DFT results

Within M08-HX, AlScN2 (P4/nmm, No. 129) (external pressure of 1.5 GPa) is found to have a theoretical energy band gap of 3.97 eV.

SnLa2BaO6 (R3, No. 146) was studied in HSE06, where its theoretical energy band gap equals 4.77 eV.

Within LDA, BeSnSe2 (P63mc, No. 186) is found to have a theoretical energy band gap of 0.00 eV.

Within HSE06, YAuAgAl (F-43m) is found to have a theoretical energy band gap of 0.00 eV.

Within r²SCAN, ZrHf3O8 (P-43m, No. 215) is found to have a theoretical energy band gap of 4.86 eV.

Within r2SCAN0, PtSnO4 (Cmmm, No. 65) (remark: doubtful) is found to have a theoretical energy band gap of 2.47 eV.

InZnBa2 (Fm-3m, No. 225) was studied in HSE06, where its theoretical energy band gap equals 0.00 eV.

Nb4Ta3 (I4/mmm, No. 139) (+0.75% biaxial strain parallel to (110)) was studied in HSE06, where its theoretical energy band gap equals 0.00 eV.

Hg2Cd3S4Te (Imm2, No. 44) (external pressure of 4 GPa) was studied in GGA-PBEsol, where its theoretical energy band gap equals 0.00 eV.

Within GW (G0W0@r2SCAN), Sc2Se2Te (Immm, No. 71) (+0.5% biaxial strain parallel to (100)) is found to have a theoretical energy band gap of 1.85 eV.

In2LaKI5Cl (P1, No. 1) was studied in GGA-PBEsol, where its theoretical energy band gap equals 2.25 eV.

MoY2O2 (I4/mmm, No. 139) was studied in GGA-PBEsol (remark: not the ground state), where its theoretical energy band gap equals 0.00 eV.

Sr2RuGaO6 (Fm-3m) was studied in HSE06 (remark: not the ground state), where its theoretical energy band gap equals 2.08 eV.

Within HSE06, NbTi2HfN4 (Pmm2, No. 25) (lattice parameters set to HfZr2NbN4 values) is found to have a theoretical energy band gap of 0.00 eV.

Within MS-B86bl, CaCdPH (P63mc) is found to have a theoretical energy band gap of 1.54 eV.

Within HSE06, InB4P5 (R3m) is found to have a theoretical energy band gap of 0.00 eV.